Calculated properties

CaInPd in No. 62 by r2SCAN+rVV10 => ρ 6.49 g/cc, energy relative to competing phases -27 meV/atom, cohesive energy E_c 3.86 eV per atom, DOS at E_F 0.43 per eV per atom